First-principles data

1. hydrogenated amorphous silicon carbonitride (SiCN:H) with 39% H (modelled as Si36N22C28H54), reaction Si-CH3 + H2 → Si-H + CH4 of one molecule with one Si-CH3 bond, at one 1.87 Å bond picked for a low transition state, with the attacked Si bonded to 2 N and 2 C, and the leaving C to 3 H and 1 Si at angles of 109°, 110° and 114° to the bond: PBE0-D3(BJ) on r²SCAN+rVV10 geometries (remark: the glass is a bond-switching model) theoretical gap of the cell at Γ (before the molecule comes) 5.39 eV, theoretical gap of the cell at Γ (with the molecule beside it, before it reacts) 5.42 eV, theoretical gap of the cell at Γ (at the transition state) 5.33 eV, theoretical gap of the cell at Γ (in the product) 5.38 eV